DFT results

Compound & Symmetry & Theory & θD from elastic constants [K] \\
\hline
Ba3Al2Bi4 & C2/m, monoclinic & SevenNet-l3i5 (machine-learned potential) & 108.0 \\
Ba2SnO4 & Ama2, orthorhombic & SevenNet-0 (machine-learned potential) & 238.2 \\
HfNb2P & Cmcm, orthorhombic & PBEsol & 409.9 \\
Li2SiTeSe2 & Cmc21, orthorhombic & PET-OMat-S+D3(BJ) (machine-learned potential) & 216.8 \\
Mo2V3Co & R-3m, rhombohedral & PBEsol & 430.1 \\
Pd5Ag2Au2Sn3 & Imm2, orthorhombic & PET-MAD-S 1.6 (machine-learned potential) & 183.5 \\
Co4W2SiGe3 & Amm2, orthorhombic & r2SCAN & 315.9 \\
Y2ScZr3N6 & C2/m & PBEsol & 706.7 \\
PbGeTeO6 & P312, trigonal & PBEsol & 379.7 \\
NaLiO2 & P63/mmc & PBEsol & 610.2 \\
MgZn2SSe2 & I-4m2 & PBEsol & 275.7 \\
Ni8ZnSi2 & Immm & PBEsol & 468.4 \\
Zn2GaPN4 & I-4 & r2SCAN & 666.5 \\
Ca4Au3Bi & R-3m, rhombohedral & PBEsol & 178.7 \\
HgIn2PbI4 & C2/m, monoclinic & PET-OMat-S+D3(BJ) (machine-learned potential) & 101.3 \\
Fe3Co3Ni2 & Fmmm, orthorhombic & PBEsol & 499.3 \\
InGa3PSb3 & P1, triclinic & PET-OMAD-S (machine-learned potential) & 234.0 \\